Simulation summary

Calculations on Be2CdHgS4 (space group No. 156) with MACE-MPA-0 (machine-learned potential) yield a formation enthalpy of -0.57 eV/atom. Calculations on Hg3ZnSeTe3 (space group R3m) with DFT (PBE) yield a formation enthalpy of -0.25 eV/atom. With DFT (PBEsol), we obtain for wurtzite GaP (space group P63mc) (remark: doubtful) a low-frequency dielectric constant of 12.3. When GaP (F-43m) is measured, the static permittivity is 10.7. With DFT-LDA, we obtain for Ga4N3P (space group No. 44) a theoretical min. direct gap of 0.243 eV.